Ca2AlCrO5 (space group Ima2) / r2SCAN meta-GGA / density 3.76 g/cm³ / energy relative to competing phases 0 meV/atom / cohesion energy 5.90 eV atom⁻¹
KMnTe2 (space group I-4m2) / r2SCAN meta-GGA / density 4.31 g/cm³ / energy relative to competing phases 127 meV/atom / cohesion energy 2.90 eV atom⁻¹ / DOS at the Fermi level 0.38 per eV per atom
Fe8Al (space group I4/mmm) / r2SCAN meta-GGA / density 7.32 g/cm³ / energy relative to competing phases 28 meV/atom / cohesion energy 4.61 eV atom⁻¹ / DOS at the Fermi level 0.62 per eV per atom
YSc4O (space group Cmcm) / r2SCAN meta-GGA / density 3.75 g/cm³ / energy relative to competing phases 134 meV/atom / cohesion energy 4.79 eV atom⁻¹ / DOS at the Fermi level 0.89 per eV per atom